Li5RuO4 (C2/m); TPSS (remark: doubtful: it includes the strain energy of another functional's geometry); energy of formation: -1.65 eV/atom